According to r2SCAN+rVV10, intermetallic PtSn4 (Ccce, orthorhombic) has a formation energy from the elements of -0.26 eV atom⁻¹.
At the r²SCAN level, intermetallic Zr6CoAl2 (P-62m, hexagonal) (remark: the magnetic order is undecided) shows a site magnetic moment (max.) of 0.11 μB, a saturation magnetization of 0.08 T, an abs(P(E_F)) of 12 % and an energy change from FM to the most stable non-FM ordering of 2 meV per magnetic atom.